r2SCAN+U predicts that NiV3(PO4)6 in P1 has a mean Bader basin volume (Ni) of 7.4 Å³, a mean Bader basin volume (V) of 6.1 Å³, a mean Bader basin volume (P) of 2.8 Å³ and a mean Bader basin volume (O) of 15.2 Å³.

r2SCAN+rVV10 gives InTiPSe5 in C2/m a mean Bader basin volume (In) of 31.4 Å³, a mean Bader basin volume (Ti) of 9.8 Å³, a mean Bader basin volume (P) of 14.8 Å³ and a mean Bader basin volume (Se) of 31.9 Å³.

r²SCAN predicts that La6Rh2C in P21/c has a mean Bader basin volume (La) of 28.0 Å³, a mean Bader basin volume (Rh) of 33.5 Å³ and a mean Bader basin volume (C) of 17.5 Å³.

r²SCAN predicts that Sr2Pd3 in Immm has a mean Bader basin volume (Sr) of 19.4 Å³ and a mean Bader basin volume (Pd) of 26.0 Å³.

r²SCAN gives La5AgGa2 in I4/mcm a mean Bader basin volume (La) of 29.4 Å³, a mean Bader basin volume (Ag) of 36.9 Å³ and a mean Bader basin volume (Ga) of 29.8 Å³.

r2SCAN+U gives NiTiF6 in R-3 a mean Bader basin volume (Ni) of 8.7 Å³, a mean Bader basin volume (Ti) of 6.5 Å³ and a mean Bader basin volume (F) of 14.2 Å³.

r²SCAN predicts that Zr2(PO4)2(SO4) (zirconium phosphate sulfate) in Cc has a mean Bader basin volume (Zr) of 10.1 Å³, a mean Bader basin volume (P) of 2.8 Å³, a mean Bader basin volume (S) of 3.4 Å³ and a mean Bader basin volume (O) of 17.1 Å³.

r2SCAN+rVV10 predicts that Y7FeBr12 in P-1 has a mean Bader basin volume (Y) of 16.5 Å³, a mean Bader basin volume (Fe) of 31.7 Å³ and a mean Bader basin volume (Br) of 37.7 Å³.

r²SCAN predicts that SrPtF6 in P-31c has a mean Bader basin volume (Sr) of 17.9 Å³, a mean Bader basin volume (Pt) of 12.2 Å³ and a mean Bader basin volume (F) of 15.7 Å³.

r2SCAN+rVV10 gives Y6Bi2AsTe3 in C2/m a mean Bader basin volume (Y) of 17.1 Å³, a mean Bader basin volume (Bi) of 42.6 Å³, a mean Bader basin volume (As) of 35.5 Å³ and a mean Bader basin volume (Te) of 41.7 Å³.

r2SCAN+U gives MnSO4 (manganese sulfate) in P-1 a mean Bader basin volume (Mn) of 12.7 Å³, a mean Bader basin volume (S) of 3.4 Å³ and a mean Bader basin volume (O) of 15.4 Å³.

r2SCAN+rVV10 predicts that C10H12IN3O in P-1 has a mean Bader basin volume (C) of 10.1 Å³, a mean Bader basin volume (H) of 5.1 Å³, a mean Bader basin volume (O) of 19.9 Å³, a mean Bader basin volume (N) of 13.7 Å³ and a mean Bader basin volume (I) of 52.0 Å³.

r²SCAN gives Ca4CuP3 in P6_3/mmc a mean Bader basin volume (Ca) of 14.6 Å³, a mean Bader basin volume (Cu) of 17.5 Å³ and a mean Bader basin volume (P) of 37.0 Å³.

r2SCAN+rVV10 gives ordered Cs0.5Rb0.5SrBi in P4mm a mean Bader basin volume (Cs) of 47.0 Å³, a mean Bader basin volume (Rb) of 37.0 Å³, a mean Bader basin volume (Sr) of 24.2 Å³ and a mean Bader basin volume (Bi) of 75.9 Å³.

r2SCAN+rVV10 predicts that C10H10Br2O2 in Cc has a mean Bader basin volume (C) of 9.0 Å³, a mean Bader basin volume (H) of 6.5 Å³, a mean Bader basin volume (O) of 17.2 Å³ and a mean Bader basin volume (Br) of 33.5 Å³.

r²SCAN predicts that Ti3Zn3O in Fd-3m has a mean Bader basin volume (Ti) of 11.5 Å³, a mean Bader basin volume (Zn) of 16.0 Å³ and a mean Bader basin volume (O) of 10.1 Å³.